3C-carborundum (space group F$\bar{4}$3m), Cr$_\text{Si}$, 3C polytype, charge +1, spin 1/2, about D2d symmetry, nucleus: Si with 4 C at 1.88 to 1.92 Å, 3.09 Å from the atom with the most spin, mean of 4 alike | PBEsol on HSE06 geometries (remark: the isotropic part lacks core polarization) | A$_{iso}$(²⁹Si): -4.58 MHz | anisotropic HF interaction constant b for ²⁹Si (defined by A∥ = a + 2b): 0.52 MHz